Simulation summary

When F replacing C next to Ge replacing Si in 4H-SiC (4H polytype, charge 0, spin 1/2, on the hexagonal site of Si and the quasi-cubic site of C, about C1 symmetry, nucleus: C with 4 Si at 1.87 to 1.90 Å, 4.41 Å from the atom with the most spin) is calculated with r2SCAN on HSE06 geometries (remark: in a test radical the isotropic part was over 25% off the all-electron value), the ¹³C isotropic hyperfine parameter a_iso is 31.4 MHz and the ¹³C anisotropic hyperfine parameter b (A∥ = a + 2b) is 1.54 MHz.
When S on C's site next to interstitial H in C (Fd-3m) (charge 0, spin 1/2, about Cs symmetry, nucleus: C with 4 C at 1.52 to 1.60 Å, 2.77 Å from the atom with the most spin) is calculated with HSE06, the ¹³C isotropic hyperfine parameter a_iso is 18.5 MHz, the ¹³C anisotropic hyperfine parameter b (A∥ = a + 2b) is 1.25 MHz, the atomic spin population (Voronoi partitioning) is 0.010 electrons, the spin-up minus spin-down s occupation in the atom's PAW sphere is 0.002 electrons and the site-projected net spin of p character (PAW sphere) is 0.003 electrons.